Computed values

| Formula | Symmetry | Theory | Ratio of absorption cross-section to particle volume for a small sphere suspended in water at wavelengths of 400 to 700 nm [μm²/μm³] | Ratio of absorption cross-section to particle volume for a small sphere suspended in water at wavelengths of 700 to 1350 nm [μm²/μm³] |
|---|---|---|---|---|
| ZrTaMo | Imma | DFT-r2SCAN | 10 | 3.8 |
| Nb3Cr2Ru | P4/mmm | DFT-r2SCAN | 8.2 | 3.7 |